Computed values

We ran RPBE on the bcc Mo(001)/C/bcc Mo(001) junction with 6.7 C atoms per nm² (from bottom to top, no twist between close-packed directions) (remark: the same calculation in r2SCAN missed its lab check; an idealized interface) and found that its work of separation (at the weakest cut) is 3.85 J/m².
When a freestanding (100) thin film (t = 1.1 nm) of CoSi [P213, cubic] (20-atomic-layer slab, both sides Co/Si-terminated and cleaved 0.87 Å above the next Co/Si plane, top side covered by an ordered N overlayer (5.2 atoms nm⁻²), at 300 K, current parallel to the less conductive in-plane <100> axis) is calculated with PBEsol on rescaled r2SCAN geometries (remark: not checked against measurements; functionals differ widely on its moments), the ballistic conductance per width (Fermi level shifted by -0.2 eV) is 3.58 G₀/nm, the ballistic conductance per width (Fermi level shifted by -0.1 eV) is 3.58 G₀/nm, the ballistic conductance per width (Fermi level shifted by +0.1 eV) is 3.68 G₀/nm and the ballistic conductance per width (Fermi level shifted by +0.2 eV) is 3.41 G₀/nm.
We ran HISS on a lithium substitutional on beryllium in wurtzite BeO [P63mc, hexagonal] (total magnetization (μB): 1 for q = 0, 0 for q = -1) (remark: this method missed its lab check) and found that its transition level above valence band (0/-1) is 1.40 eV and its transition level below conduction band (0/-1) is 9.44 eV.
When Sb on Si's site next to interstitial Cl in diamond cubic Si [Fd-3m] (in its lowest form at each charge) is calculated with HSE06 (remark: it may have changed its form), the change in formation energy at +2% biaxial strain in the (001) plane in the most favourable orientation (charge 0) is -499 meV and the change in formation energy at +1% strain under uniaxial stress along [110] in the most favourable orientation (charge 0) is -191 meV.
When the etch step (*N)2(*NH)Si(SH) + HCl(g) → (*N)2(*NH)SiCl + H2S(g) (HCl replacing SH) on (0001) surface of β-Si3N4 terminated by NH2 (6.0 nm⁻²) and NH (6.0 nm⁻²) (simulation box with 1.50 nm² in-plane area) is calculated with transition-state theory on HSE06-D3(BJ)//r2SCAN+rVV10 with a ωB97M-V cluster correction (remark: r2SCAN+rVV10 missed its lab check on barriers; a higher saddle may lie on the way; a lower path may exist; the saddle may be that of another motion), the log10 of the rate of crossing the barrier in s⁻¹ (from the gas at 1 Torr, per free site, 250 °C) is -10.5 and the log10 of the rate of crossing the barrier in s⁻¹ (from the gas at 1 Torr, per free site, 600 °C) is -4.8.
We ran RPBE on Al3Sc [Pm-3m] (L12 structure, under a constant hydrostatic pressure of 8 GPa, in tension along [100], other stresses relaxed, stress and strain counted from the hydrostatic state) (remark: not checked against measurements; in r2SCAN an instability sets in before the peak) and found that its ideal tensile strength (first peak of the true stress) is 23.9 GPa and its engineering tensile strain at the peak stress is 47.5 %.
When In on P's site near the interface of Al2O3 on In-terminated InP(001) (1.1 Å into the InP from interface 2, the lower cation-terminated (001) face of InP against Al2O3, at a site bonded to 4 In) is calculated with HSE06 (remark: one site in one model; includes a wider rearrangement of the stack; this method missed its lab check), the effective correlation energy U (charge +3) is -0.03 eV, the effective correlation energy U (charge +2) is 0.94 eV, the effective correlation energy U (charge +1) is -0.23 eV, the effective correlation energy U (charge 0) is 0.52 eV and the effective correlation energy U (charge -1) is 0.23 eV.
When a lanthanum substitutional on zirconium neighboring an oxygen vacancy in ZrHfO4 [Pc, monoclinic] (polar orthorhombic phase, Hf and Zr in alternate (001) planes, charge 0, spin 1/2, on the O site with 1 Hf and 2 Zr at a mean 2.11 Å, about C1 symmetry, nucleus: Hf with 6 O at 2.04 to 2.20 Å, with the most spin) is calculated with PBEsol on HSE06 geometries (remark: the isotropic part lacks core polarization), the isotropic ¹⁷⁷Hf hyperfine coupling a is 151 MHz and the axial ¹⁷⁷Hf hyperfine coupling b (A∥ = a + 2b) is 11.4 MHz.
When a ruthenium substitutional on aluminum in Al2SbAs [P-4m2, tetragonal] (ordered alloy) is calculated with DD-RSH-CAM, the distance from the Ru atom to its nearest neighbour, As (charge +1) is 2.39 Å, the displacement of the Ru atom from the lattice site (charge +1) is 0.09 Å, the distance from the Ru atom to its nearest neighbour, As (charge 0) is 2.42 Å, the displacement of the Ru atom from the lattice site (charge 0) is 0.20 Å, the distance from the Ru atom to its nearest neighbour, As (charge -1) is 2.49 Å and the displacement of the Ru atom from the lattice site (charge -1) is 0.08 Å.
We ran r2SCAN on a Ga atom (bonded to 4 O; 3.14 Å from the defect) at an O vacancy holding one H (charge -1; as H on metal; the missing O was bonded to 1 In and 3 Ga; nearest metals Ga at 1.8 Å, Ga at 2.0 Å, In at 2.5 Å, Ga at 2.5 Å and Ga at 3.1 Å) in In-Ga-Zn oxide (amorphous, 1:4:1 metal atomic ratio) (remark: such values missed their lab check; a learned potential made the glass; metals trap two of the electrons, and in HSE06 such forms are almost never as stable as charge +1) and found that its quadrupole coupling C_Q of ⁷¹Ga is 22.7 MHz and its field-gradient asymmetry η is 0.46.
We ran RPBE//r2SCAN+rVV10 on the removal of one surface atom as RhI3(g) on initially bare Rh(100), after adsorbing 3.5 I per nm² (1.15 nm² cell) (remark: not checked against measurements; an upper bound; r2SCAN+rVV10's magnetism here may be an artefact) and found that its removal energy (at the easiest site found, with any ligands taken from the surface) is 6.96 eV.
We ran r2SCAN on Ru at the Sc site in the (111)-oriented Al3Sc/TiN coincidence-lattice interface with Ti-terminated TiN (Γ = 1/0.87 atoms/nm², 1:4 interface supercell, twisted by 0°, TiN lattice strained -3.4% and -3.4%) (remark: not checked against measurements; an idealized interface, with no sites tried inside the TiN; the conductor would break within itself first) and found that its free-surface segregation energy from a substitutional site in bulk Al3Sc (negative if bound) (solute on the Al3Sc fracture surface) is -1.27 eV.
We ran rev-vdW-DF2 + harmonic transition-state theory on nitrogen ingress at the stepped (211) face of iridium (9.6 N/nm² adlayer (7/cell), weakest-bound atom, subsurface ≤ 2.15 Å deep → 2.15–4.3 Å deep, most stable site of each range, rest on the surface) (remark: not checked against measurements) and found that its log10 of the rate constant in s⁻¹ (200 °C) is -6.3, its log10 of the rate constant in s⁻¹ (300 °C) is -2.9 and its log10 of the rate constant in s⁻¹ (400 °C) is -0.5.
When a Si atom (bonded to 2 O at 1.64 Å, 1 C at 2.01 Å and 1 Si at 2.48 Å; 1.6 Å from the defect's centre; 1.3 Å into the amorphous SiO2 from the interface) at an O vacancy (charge 0; 1.7 Å into the amorphous SiO2 from the interface) in a stack of SiO2 on 4H-SiC(11-20) is calculated with r2SCAN ΔSCF on HSE06 geometries (remark: atoms' shifts narrowly missed their lab check; one small model of the interface; the frozen core made Si's shifts 12% too large in test molecules), the core-level Si 2p binding-energy shift (relative to the same atom without the defect) is -0.83 eV.
When a Zn atom (bonded to 4 O; 3.13 Å from the defect) at interstitial H (charge -1; as a hydroxyl; nearest metals Zn at 2.4 Å, Zn at 2.4 Å, Ga at 2.6 Å, In at 2.7 Å and Ga at 3.0 Å) in amorphous In-Ga-Zn oxide (In:Ga:Zn = 1:3:6) is calculated with LAK on r2SCAN geometries (remark: such values missed their lab check; a learned potential made the glass; metals trap two of the electrons, and in HSE06 such forms are almost never as stable as charge +1; includes a lasting rearrangement of the glass), the quadrupole coupling C_Q of ⁶⁷Zn is 18.0 MHz.
We ran HSE06 on r2SCAN geometries on a Ga atom (bonded to 5 O at 1.87 to 2.22 Å) in amorphous In-Ga mixed oxide with a molar In-to-Ga ratio of 1:2 (defect-free quenched configuration #3) (remark: such values missed their lab check; a learned potential made the glass) and found that its quadrupole coupling C_Q of ⁷¹Ga is -18.6 MHz.
We ran DD-PBE0 on HSE06 geometries on a magnesium substitutional on gallium neighboring an arsenic vacancy in cubic GaAs (charge +1, spin 1/2, about C3v symmetry, nucleus: Ga with 4 As at 2.47 to 2.49 Å, 3.82 Å from the atom with the most spin, mean of 3 alike) (remark: this charge is never the stable one; not fully relaxed; the isotropic part lacks core polarization) and found that its isotropic ⁶⁹Ga hyperfine coupling a is 12.9 MHz and its axial ⁶⁹Ga hyperfine coupling b (A∥ = a + 2b) is 1.45 MHz.
When a copper substitutional on boron in cubic BN (charge -1, spin 1/2, about Cs symmetry, nucleus: B with 4 N at 1.51 to 1.59 Å, 2.57 Å from the atom with the most spin, mean of 2 alike) is calculated with PBEsol on HSE06 geometries, the isotropic ¹¹B hyperfine coupling a is -1.97 MHz, the axial ¹¹B hyperfine coupling b (A∥ = a + 2b) is 0.96 MHz, the quadrupole coupling eQVzz/h of ¹¹B is -0.54 MHz and the net spin on the atom (in its Voronoi cell) is 0.004 electrons.
When an extra Ta atom in amorphous W64B20N16 (relaxed from the largest voids, mean over sites) is calculated with PBEsol on r2SCAN geometries (remark: not checked against measurements; a learned potential made the glass), the solution energy (against bulk Ta) is 0.27 eV.
We ran HSE06 on r2SCAN geometries on an O atom (bonded to 2 Ga and 1 Zn; 2.86 Å from the defect) at an O vacancy holding two H (charge +2; as one H on metal and a hydroxyl; the missing O was bonded to 2 Ga and 1 Zn; nearest metals Ga at 1.9 Å, Ga at 1.9 Å, Ga at 3.5 Å, Zn at 3.8 Å and Ga at 3.8 Å) in amorphous Ga-Zn mixed oxide with a molar Ga-to-Zn ratio of 1:1 (remark: such values missed their lab check; a learned potential made the glass; includes a lasting rearrangement of the glass) and found that its quadrupole coupling C_Q of ¹⁷O is 5.91 MHz.
We ran r2SCAN on fluorine substituting for oxygen in amorphous indium gallium zinc oxide (In:Ga:Zn = 1:3:2) (parent site O, CN = 3: Ga (1.85 Å), In (2.09 Å), In (2.09 Å)) (remark: a learned potential made the glass; not checked against measurements; one site in one model) and found that its Fermi level, counted upwards from the conduction band minimum, at which the ion takes two electrons and parts into a neutral O vacancy and a distant ion (charge +1) is 0.48 eV.
When an O atom (bonded to 2 In and 1 Zn; 2.67 Å from the defect) at an O vacancy with one H 2.3 Å away (charge -1; as H on metal; the missing O was bonded to 1 In, 1 Ga and 1 Zn; the metals nearest to the vacant site are Ga at 1.6 Å, In at 1.8 Å, Zn at 2.6 Å, Zn at 2.9 Å and Ga at 3.4 Å) in In-Ga-Zn oxide (amorphous, 2:1:1 metal atomic ratio) is calculated with r2SCAN (remark: not checked against measurements; a learned potential made the glass; metals trap two of the electrons, and in HSE06 such forms are almost never as stable as charge +1; without the cell's charged background, about 0.2 eV higher per unit of positive charge; with the core hole its sign may differ), the initial-state O 1s binding-energy shift (relative to its element's mean in the defect-free film) is -0.35 eV and the initial-state O 1s binding-energy shift (relative to the same atom without the defect) is -0.20 eV.
We ran PBEsol on HSE06 geometries on interstitial H (charge -1; 0.5 Å into the amorphous SiO2 from the interface; nearest its centre are H at 0.0 Å, Hf at 1.8 Å and O at 2.6 Å) in a stack of amorphous Hf0.5Zr0.5O2 on an amorphous SiO2 substrate (remark: atoms' shifts narrowly missed their lab check; one small model of the interface; includes a wider rearrangement of the stack) and found that its initial-state O 1s binding-energy shift caused by the defect (one atom 2.9 Å from the defect's centre, the 3rd highest in value of 3 sorts there) is -0.23 eV, its initial-state O 1s binding-energy shift caused by the defect (one atom 2.9 Å from the defect's centre, the 2nd highest in value of 3 sorts there) is -0.13 eV, its initial-state O 1s binding-energy shift caused by the defect (one atom 2.9 Å from the defect's centre, the highest in value of 3 sorts there) is 0.61 eV, its initial-state Si 2p binding-energy shift caused by the defect (one atom 3.1 Å from the defect's centre) is -0.31 eV, its initial-state O 1s binding-energy shift caused by the defect (mean over 2 atoms 3.2 Å from the defect's centre) is -0.19 eV and its initial-state Si 2p binding-energy shift caused by the defect (one atom 3.3 Å from the defect's centre) is 0.35 eV.
When the attack of H3PO4(aq) that breaks the Si–N bond of SiF3-NHSiH3 (a cluster representing silicon nitride) (1 explicit waters beyond the reactants, c(etchant) = 1 mol/L, associative) is calculated with ωB97M-V/SMD//B3LYP-D4 (remark: this method missed its lab check), the electronic energy of the third intermediate relative to the separated reactants (adduct) is -107.2 kJ/mol, the electronic energy of the fourth transition state relative to the separated reactants (Si-N breaks and 2 H transfers) is -39.8 kJ/mol and the electronic energy of the product complex relative to the separated reactants is -122.0 kJ/mol.
When the P primary knock-on atom (PKA) in InP [F-43m, cubic] (single 15.7 eV recoil along [0.17 -1 0.01] in a 144-atom cell at 0 K, 4-fold In coordination, launched 48° from the vector to a bonded neighbour, initial line of flight passing 1.7 Å from the In atom 4.6 Å ahead) is calculated with r2SCAN (remark: not checked against measurements), the potential energy over the perfect crystal's (at the trajectory's highest frame) is 12.63 eV.
When aluminum and gadolinium co-doped monoclinic Hf0.5Zr0.5O2 (P21/c) on 3.12% and 3.12% of cation sites respectively, with 1.56% of O sites vacant for charge compensation (stress-free, Hf15Zr15AlGdO63 SQS supercell, one configuration) is calculated with HSE06 (remark: not checked against measurements; 4f levels left out), the calculated band gap (counting any defect levels) is 5.41 eV.
When the reaction SiH3CH3* → SiH2CH3* + H* on Si-terminated C54-TiSi2(111) precovered with 3.7 N(CH3)2 per nm² (1.36 nm² cell) is calculated with RPBE//rev-vdW-DF2 (remark: the barrier may be too high, as the path starts above the reactants' lowest state; the layer rearranges into a higher form than its reference, and a lower one may exist; the reactant is unbound in this method, so this means little), the activation barrier from the adsorbed reactant is 1.22 eV.
When the band of the O-H stretch of weakly hydrogen-bonded OH bonded to Si (one mode per cell) at the reacting site after the step O-H* + O-Si(nPr)Cl2* → (O)2Si(nPr)Cl* + HCl (earlier: Si(nPr)Cl3 binds at O-H and loses Cl as HCl) on amorphous SiO2 with 4.1 OH/nm² (computational cell 1.5 nm² in area) is calculated with PBEsol (remark: one small patch, and a learned potential made the glass; the product may have lower forms), the mean length of the stretching bonds is 0.977 Å.
When NbN [Fm-3m, cubic] (under uniaxial tension along [221], all other stress components relaxed) is calculated with r2SCAN (remark: in r2SCAN the structure is unstable, or nearly so, even before it's strained), the transverse strain (along [1-10], at 1% tensile strain) is -0.6 %, the transverse strain (along [1-10], at 2.5% tensile strain) is -1.3 %, the transverse strain (along [1-10], at 5% tensile strain) is -2.5 %, the transverse strain (along [1-10], at 6.2% tensile strain) is -3.2 %, the transverse strain (along [1-10], at 7.5% tensile strain) is -4.0 % and the transverse strain (along [1-10], at 8.1% tensile strain) is -4.5 %.
When a fluorine substitutional on oxygen neighboring an oxygen vacancy in cubic Sc2O3 [Ia-3, cubic] (q = -1) is calculated with r2SCAN (remark: leaves out electrons in basins with no nucleus), the Bader charge of O (one atom 3.8 Å from the defect's centre) is -1.39 e, the Bader charge of Sc (one atom 4.1 Å from the defect's centre) is 1.91 e, the Bader charge of O (one atom 4.2 Å from the defect's centre) is -1.40 e, the Bader charge of O (one atom 4.3 Å from the defect's centre) is -1.40 e, the Bader charge of Sc (one atom 4.7 Å from the defect's centre) is 1.92 e and the Bader charge of O (one atom 5.2 Å from the defect's centre) is -1.38 e.
We ran r2SCAN on an O atom (bonded to 1 In and 2 Zn; to 2 In and 2 Zn without the defect; 3.04 Å from the defect) at an O vacancy holding one H (charge -1; as H on metal; the missing O was bonded to 3 In and 1 Zn; nearest metals In at 2.0 Å, In at 2.0 Å, Zn at 2.3 Å, In at 2.7 Å and Zn at 3.2 Å) in In-Ga-Zn oxide (amorphous, 4:2:3 metal atomic ratio) (remark: not checked against measurements; a learned potential made the glass; it may ionize in a larger cell; metals trap two of the electrons, and in HSE06 such forms are almost never as stable as charge +1; without the cell's charged background, about 0.2 eV higher per unit of positive charge; with the core hole its sign may differ) and found that its initial-state O 1s binding-energy shift (relative to its element's mean in the defect-free film) is -0.42 eV and its initial-state O 1s binding-energy shift (relative to the same atom without the defect) is 0.12 eV.
We ran PBEsol on the band of the O-H stretch of OH bonded to three Y (one mode per cell) at the reacting site before the step O-H* + SiMe3(NMe2) → O-SiMe3* + HNMe2 on hydroxyl-terminated bixbyite Y2O3(111) with 3.1 bridging OH groups per square nanometer (computational cell 1.9 nm² in area) (remark: not checked against measurements; rough, from few k-points) and found that its infrared intensity (per cell, summed over both in-plane directions) is 0.1 km/mol.